DFT results

[r2SCAN+U and HSE06] In₃MoO₇ (P2₁, No. 4): maximum longitudinal piezoelectric stress coefficient = 2.39 C/m2, largest longitudinal piezoelectric charge coefficient = 13.0 pC/N, max. shear d coefficient = 21.3 pC/N, abs(d_h) = 11.2 pC/N, maximum longitudinal piezoelectric voltage coefficient g_33* = 35.3 mV m/N, maximum piezoelectric coupling k² for the thickness mode = 6.8 %
[DFT-r2SCAN] beta-antimony tetroxide (C2/c, No. 15), for T = 600 K: percentage ratio of third-order to harmonic forces under classical thermal sampling = 18, Γ_4ph as a percentage of Γ_total for heat-carrying phonons = 10, wave-like tunneling share of κ_L in percent = 10
[r2SCAN and r2SCAN+rVV10] ScInS3 (Cmc21): highest polar longitudinal optical phonon frequency = 406 cm^-1
[r2SCAN+rVV10] cesium magnesium bromide (CsMgBr₃) (P6₃/mmc, No. 194), for T = 300 K: median heat-carrier speed in the most thermally conductive direction = 2.2 km s⁻¹, median relaxation time of heat-carrying phonons along the highest-κ direction = 2.0 ps
[HSE06 + SOC] alpha-BeCl2 (Ibam), electrons: maximum power factor divided by relaxation time at room temperature with a Seebeck coefficient magnitude of at least 100 μV/K = 3.5 ×10¹⁰ W/(m K² s), maximum power factor divided by relaxation time at 600 K with a Seebeck coefficient magnitude of at least 100 μV/K = 22 ×10¹⁰ W/(m K² s)
[DFT-r2SCAN] Li4Ta3NbO12 (R3): a-axis thermal pressure coefficient at room temperature = 4.6 MPa/K, compressive thermal stress along b per unit temperature rise in a fixed cell at room temperature = 4.6 MPa/K, thermal pressure coefficient along the c axis at room temperature = 3.2 MPa/K
[HSE06 + SOC] γ′-gallium selenide, holes: thermoelectric power (TEP) at room temperature with doping of 1e+18 per cubic centimetre = 424 uV/K, thermoelectric power (TEP) at room temperature with doping of 1e+19 per cubic centimetre = 232 uV/K, thermoelectric power (TEP) at room temperature with doping of 1e+20 per cubic centimetre = 80 uV/K, thermoelectric power (TEP) at room temperature with doping of 1e+21 per cubic centimetre = 19 uV/K
[DFT-r2SCAN] ErPtSb (F4̄3m, No. 216): low-frequency dielectric constant = 19.8